DFT results

InGaZnO₄ in P2/m, No. 10, Ga interstitial, Ga and Zn ordered in rows, charge +2, spin 1/2, about Cs symmetry, nucleus: O with 1 Zn at 2.04 Å and 3 In at 2.10 to 2.16 Å, 2.1 Å from the atom with the most spin, mean of 2 alike by hybrid DFT (HSE06) (remark: this charge is never the stable one) -> isotropic ¹⁷O hyperfine coupling a -74.3 MHz, axial ¹⁷O hyperfine coupling b (A∥ = a + 2b) -12.6 MHz, net spin on the atom (in its Voronoi cell) 0.081 electrons, net s spin on the atom (in its PAW sphere) 0.009 electrons, net p spin on the atom (in its PAW sphere) 0.061 electrons
hydroxylated m-HfO₂(1̄11) with terminal and bridging OH coverages of 2.3 and 2.3 nm⁻², surface Hf atom (bonded to 6 O, and to F of the adsorbate; 2.0 Å below the adsorbate-free surface's top heavy atom) beside reacted HF (split into F (on Hf) and H (on O)), surface coverage 0.76 nm⁻² by HSE06 ΔSCF on r²SCAN+rVV10 geometries (remark: its lab check passed, but had no case like this; other products may be lower; less sure for a transition metal in a compound) -> core-level Hf 4f7/2 binding-energy shift (relative to the substrate's own line) 0.16 eV
a-In–Ga–Zn–O with cation ratio In:Ga:Zn = 4:2:3, O atom (bonded to 2 In and 1 Ga; to 3 In and 1 Ga without the defect; 3.26 Å from the defect) at interstitial H (charge -1; as a hydroxyl; nearest metals In at 2.6 Å, In at 2.7 Å, In at 3.0 Å, Zn at 3.0 Å and In at 3.2 Å) by DFT (r2SCAN) (remark: such values missed their lab check; a learned potential made the glass; metals trap two of the electrons, and in HSE06 such forms are almost never as stable as charge +1) -> quadrupole coupling C_Q of ¹⁷O 5.04 MHz, field-gradient asymmetry η 0.39
elementary step CH₂CH* → CH₂C* + H* over the silicon-terminated (021) facet of C49-phase TiSi₂ (axis convention a < c < b) by harmonic transition-state theory on rev-vdW-DF2 (remark: this method missed its lab check on barriers) -> log10 of the forward rate constant in s⁻¹ (200 °C) 7.2, log10 of the forward rate constant in s⁻¹ (300 °C) 8.2, log10 of the forward rate constant in s⁻¹ (400 °C) 8.9, log10 of the backward rate constant in s⁻¹ (300 °C, per site at unit coverages) 9.2
wurtzite GaN in P63mc, Sr on Ga's site by hybrid DFT (HSE06) (remark: not checked against measurements) -> highest stable charge 1 e, lowest stable charge -1 e
amorphous Al₂O₃ with 7.2 OH/nm², tetrakis(dimethylamido)hafnium adsorbed on a full inhibitor layer of butylphosphonic acid (bound by BuPO3H2 + OH* → PC4H10O3* + H2O; 5.4 per nm²), in-plane cell area 1.11 nm² by rev-vdW-DF2//r²SCAN+rVV10 (remark: not checked against measurements; one patch of a glass that a learned potential made; the reference layer relaxed to a lower form; the slab has a lower form) -> molecular adsorption energy (negative if bound) -0.59 eV
8-formula-unit BaTiO₃ perovskite supercell with 1 Ge substituted for Ti, SG R3m, σ_ij = 0, pseudocubic a ≤ b ≤ c by DFT (PBEsol) (remark: the same calculation in PBEsol on the r2SCAN+rVV10 structure missed its lab check) -> optical permittivity along a 5.98, optical permittivity along b 5.98, optical permittivity along c 5.98
clean Si(001)-2x1, reaction SnCl4(g) → SnCl3* + Cl* (dissociative adsorption; the two halves go to the two atoms of one dimer) at whichever two nearby dimer atoms give the lowest path (bare Si and bare Si), in-plane supercell area 2.36 nm² by r²SCAN+rVV10 -> length of the new Sn-Si bond in the product 2.62 Å, length of the new Cl-Si bond in the product 2.08 Å
gaseous tris(methylcyclopentadienyl)yttrium (Y(MeCp)3), Y atom (bonded to 15 C), isolated molecule by RPBE ΔSCF on r²SCAN+rVV10 geometries (remark: its lab check passed, but lacked some of these elements; its calibration, in a metal, may not carry over; less sure for a transition metal in a compound) -> core-level Y 3d5/2 binding energy (from the vacuum level, calibrated to one measured line) 162.21 eV
the reaction RuOF* → RuO* + F* on Ru(0001) precovered with 7.9 O per nm², 1.02 nm² cell by optB88-vdW//rev-vdW-DF2 (remark: this method puts whole depositions too far uphill) -> reaction energy (each species adsorbed separately) 1.00 eV
[MoOCl(OH)₃(H₂O)]⁻ in aqueous solution, octahedrally coordinated, doublet spin state by ωB97M-V/SMD//B3LYP-D4 with 12 explicit outer waters -> total intrinsic atomic orbital charge on the outer waters -0.21 e
Y_W–V_S complex in free-standing monolayer 2H-WS₂ by r²SCAN+rVV10 (remark: such values missed their lab check) -> transition level above valence band (-1/-2) 1.92 eV, transition level below conduction band (-1/-2) 0.05 eV, transition level relative to the vacuum level (-1/-2) -4.03 eV
α-cristobalite SiO₂(101) surface with 4.9 single silanol groups per nm², band of the C-H stretch of CH bonded to two C and Hf (5 modes per cell) at the reacting site after the step O-Hf(C5H5)(NMe2)2* → O-HfH(C5H5)(NMe2)* + MeN=CH2 (earlier: HfCp(NMe2)3 binds at O-H and loses NMe2 as HNMe2), 1.6 nm² per periodic cell by DFT (PBEsol) (remark: such values missed their lab check in r2SCAN+rVV10; the product may have lower forms) -> harmonic wavenumber (intensity-weighted mean) 3159 cm-1
BaSn₅ in P6/mmm, No. 191, relaxed using the r2SCAN functional by HSE06 + Boltzmann transport with a constant mean free path (remark: not checked against measurements) -> transverse orbital magnetoresistance Δρ/ρ (averaged over three axes, with field times mean free path at 100 T nm) 4.8 %, transverse orbital magnetoresistance Δρ/ρ (averaged over three axes, with field times mean free path at 1000 T nm) 94 %, longitudinal orbital magnetoresistance Δρ/ρ (averaged over three axes, with field times mean free path at 100 T nm) 2.2 %, longitudinal orbital magnetoresistance Δρ/ρ (averaged over three axes, with field times mean free path at 1000 T nm) 23 %
Σ29 (423)[11-2] symmetric tilt grain boundary in fluorite CoSi2 by DFT (PBEsol) (remark: not checked against measurements; may include another fault beside the boundary; a lower structure may exist) -> work of separation 2.98 J/m²
a free-standing (100) film of 8 cation layers cut from tetragonal (P42/nmc) ZrO2, indexed on a 3.6 × 3.6 × 5.2 Å cell, with 3 HF taken up on each face per 37 Å² cell by r²SCAN on r²SCAN+rVV10 geometries (remark: not checked against measurements) -> energy of the crystal that it was cut from relative to the bulk monoclinic (P21/c) phase 79.8 meV per cation
gas-phase reaction SiH3(NC4H8) → SiH3 + NC4H8, NC4H8: pyrrolidino by a collision-limit estimate on ωB97M(2)//PBE0-D3(BJ) (remark: not checked against measurements) -> log10 of an upper bound on the high-pressure rate constant in s⁻¹ (200 °C) -22.8, log10 of an upper bound on the high-pressure rate constant in s⁻¹ (300 °C) -15.5, log10 of an upper bound on the high-pressure rate constant in s⁻¹ (400 °C) -10.4
ordered Hf₀.₅Zr₀.₅O₂ in Cmmm, No. 65, Bi at the Zr position by G0W0 from r²SCAN + r²SCAN relaxation energies (remark: spin-orbit coupling matters here, and is left out; the host's gap may be too narrow; not converged with the cell's size; not checked against measurements) -> transition level above valence band (+1/-1) 1.99 eV
gas-phase DI channel e⁻ + RhH(PF₃)₃ → 2e⁻ + Rh(PF₃)₃⁺ + H by B2GP-PLYP-D3(BJ)//ωB97X-D3(BJ) (remark: not checked against measurements) -> thermochemical threshold energy at 0 K 10.56 eV
bare TiN(100), reaction MeSH → CH3S* + H* (by C-H scission, with the H going to the surface's N; MeSH = methanethiol), 1.16 nm² cell, gas at 10 Pa by transition-state theory on r²SCAN+rVV10 (remark: this method missed its lab check on sticking probabilities; with estimated vibrations) -> log10 of the prefactor of the reaction from the adsorbed state in s⁻¹ (250 °C) 12.5, log10 of the rate constant of the reaction from the adsorbed state in s⁻¹ (250 °C) 1.9
pair of neutral Lu and Pt atoms in vacuum, lowest state found, E(AB) − E(A) − E(B) by scalar-relativistic PBE0 (remark: not checked against measurements; lacks spin-orbit coupling, which matters here) -> interaction energy (1.8 Å apart) 0.322 eV, interaction energy (2 Å apart) -3.650 eV
partially F-terminated AlN(0001) (three F to every four top Al atoms), surface Al atom (bonded to 3 N and F; 1.8 Å below the adsorbate-free surface's top heavy atom; Al-N 1.86 to 1.92 Å, Al-F 1.92 Å; one of 2 alike) beside reacted HCl (split into Cl (on Al) and H (on F)), surface coverage 1.00 nm⁻² by PBEsol ΔSCF on r²SCAN+rVV10 geometries (remark: its lab check passed, but had no case like this; the slab has an unscreened polarization field; the slab's own field lowers the top's lines by roughly 0.55 eV against the substrate's; other products may be lower) -> core-level Al 2p3/2 binding-energy shift (relative to the substrate's own line) 0.86 eV
gaseous TiCpCl2, name: dichloro(cyclopentadienyl)titanium by ωB97M-V without VV10//ωB97X-D3(BJ) -> dipole moment 3.77 D
silicon-rich amorphous SiN:H containing 13 at.% hydrogen (modeled as Si₅₂N₅₆H₁₆), reaction Si-Si + HF → Si-F + H-Si of one molecule with one Si-Si bond, at one 2.44 Å bond picked for a low product, with the attacked Si bonded to 3 N and 1 Si, and the leaving Si to 3 N and 1 Si at angles of 90°, 114° and 119° to the bond by r²SCAN on r²SCAN+rVV10 geometries (remark: not checked against measurements; the glass is a bond-switching model) -> energy of the molecule beside the bond before it reacts (relative to the free gas and the empty glass) 0.98 eV
gaseous MnBr(CO)⁻, quartet, anion of: bromo(carbonyl)manganese by ωB97X-D3(BJ) (remark: the ion may have a lower form) -> Mn-Br distance 2.428 Å, Mn-C distance 1.788 Å, Br-Mn-C angle 180 degrees
hydroxylated MgO(111), with 13.1 bridging OH per nm², after adsorbing 8.7 HF per nm², removal of one surface atom as MgF2(g), 0.92 nm² cell by rev-vdW-DF2//r²SCAN+rVV10 (remark: not checked against measurements; a rebuilt layer, which a real surface needn't reach; an upper bound) -> removal energy (at the easiest site found, with any ligands taken from the surface) 6.59 eV
gaseous Ta(SH)5, name: pentakis(sulfanyl)tantalum by ωB97X-D3(BJ) -> Hirshfeld charge on the Ta atom 0.45 e, least positive Hirshfeld charge on one sulfanyl ligand -0.10 e, most positive Hirshfeld charge on one sulfanyl ligand -0.07 e
gaseous RuCl4, name: ruthenium tetrachloride by ωB97M-V//ωB97X-D3(BJ) (remark: a ground state's spin is unsure) -> electronic energy of the quintet relative to the singlet 0.31 eV, electronic energy of the triplet relative to the singlet 0.34 eV
gas-phase protolysis Pt(CH3)3Cp + HCl → Pt(CH3)2CpCl + CH4 by transition-state theory with Eckart tunneling on ωB97M-V//ωB97X-D3(BJ) (remark: this method missed its lab check on rates) -> log10 of the reaction probability per collision (100 °C, high-pressure limit) -22.0, log10 of the reaction probability per collision (200 °C, high-pressure limit) -18.4, log10 of the reaction probability per collision (300 °C, high-pressure limit) -16.0, log10 of the reaction probability per collision (400 °C, high-pressure limit) -14.4
GaP in F4̄3m, No. 216, antiphase boundary with (110) as its boundary plane, with in-plane displacement from the ideal configuration, n-type, carrier density 10×10²⁰ cm⁻³ by DFT (r2SCAN) -> expansion normal to the fault 0.049 Å
ZnF₂(110) surface, reaction Zn(CO)* + CO(g) → Zn(CO)2* at a top Zn atom (originally bonded to 5 F), 1.65 nm² slab cell by HSE06-D3(BJ)//r²SCAN+rVV10 (remark: not checked against measurements; a state may be metastable) -> reaction energy of the ligand's uptake 0.94 eV
single Co adatom on one pseudomorphic layer of Ag grown on Mo(110) by transition-state theory on r²SCAN+rVV10 (remark: not checked against measurements; the clean slab's structure differs between functionals; the added element's arrangement is assumed; the prefactor is assumed, and may be tenfold off) -> rate per path of exchange with a surface atom (25 °C) 0.0057 s⁻¹, rate per path of exchange with a surface atom (100 °C) 5.0 s⁻¹, rate per path of exchange with a surface atom (250 °C) 11000 s⁻¹, rate per path of exchange with a surface atom (400 °C) 820000 s⁻¹